DFT results

Compound & Case & Functional & Result \\
\hline
chlorine substituted for tungsten at the (112)[1$\bar{1}$0] symmetrical tilt grain boundary in C11b-structured WSi$_{2}$ & lowest-energy site, one solute atom per 0.82 nm² & DFT (r2SCAN) & shortest Cl-Si distance from the solute 2.42 Å; shortest Cl-W distance from the solute 2.56 Å; Voronoi volume of the Cl solute 17.2 Å³ \\
Cl replacing Mo at the (211) twin in C11b-structured MoSi$_{2}$ & lowest-energy site, one solute atom per 0.85 nm² & DFT (r2SCAN) & shortest Cl-Si distance from the solute 2.29 Å; shortest Cl-Mo distance from the solute 2.50 Å; Voronoi volume of the Cl solute 17.6 Å³ \\